1. NiLi$_{7}$ (Fm$\bar{3}$m, cubic): r2SCAN meta-GGA density of states within about 0.2 eV of the Fermi level 0.405 states/eV per atom
2. LaAlTa2O8 (P2/m): GGA-PBEsol (remark: doubtful) electron effective mass 1.00 electron masses
3. Pt$_{5}$SnSi (P4/mmm, tetragonal): GGA-PBEsol resistivity from phonons at 300 K (in the basal plane) 20.08 μΩ cm, resistivity from phonons at 300 K (along c) 13.17 μΩ cm, electron-phonon coupling constant λ 0.110, electrons' mean free path at 300 K 26.35 nm
4. Cd$_{3}$Zn$_{3}$S$_{2}$Te$_{4}$ (Cm, monoclinic): Stillinger-Weber (force field) shear modulus (Hill average) 25.98 GPa, Young's modulus (Hill average) 68.08 GPa, Poisson's ratio (Hill average) 0.310, longitudinal speed of sound in a polycrystal 4.143 km/s, transverse speed of sound in a polycrystal 2.173 km/s, elastic Debye temperature 238.7 K
5. CaCdCu4O6 (Pmm2), -1.5% biaxial strain in the (100) plane: OFR2 density of states within about 0.4 eV of the Fermi level 0.286 states/eV per atom
6. TlInS (P3m1, trigonal): PET-MAD-S 1.6 (machine-learned potential) highest zone-centre vibration of the computed cell 225.4 cm⁻¹, energy of mixing from In2S and Tl2S in the P-3m1 structure -25.50 meV/atom
7. VGaF$_{6}$ (R$\bar{3}$, rhombohedral), +1.5% biaxial strain parallel to (0001): TM magnetic moment 0.25 μB per atom
8. Zr$_{2}$N$_{2}$O (I4/mmm, tetragonal): LAK volume 18.1 Å³ per atom
9. TaWS$_{4}$ (P1, triclinic): HSE06+D3(BJ) volume 17.3 Å³ per atom
10. Li$_{3}$Ga$_{3}$SSe$_{5}$ (Cm, monoclinic): r2SCAN+D3(BJ) density 4.120 g/cm³, mean distance to the nearest neighbour 2.406 Å, lattice constant a 14.11 Å, lattice constant b 3.719 Å, lattice constant c 11.89 Å, β of the conventional cell 121.9 °
11. Li$_{4}$CdN$_{2}$ (R$\bar{3}$m, rhombohedral): PET-OMat-S (machine-learned potential) lowest optical phonon at the zone centre (negative if imaginary) 153.3 cm⁻¹
12. BaSr3Mg2AsP3 (Cm): r2SCAN meta-GGA density 3.602 g/cm³, mean distance to the nearest neighbour 2.807 Å, lattice constant a 16.39 Å, lattice constant b 4.374 Å, lattice constant c 7.931 Å, β of the conventional cell 90.50 °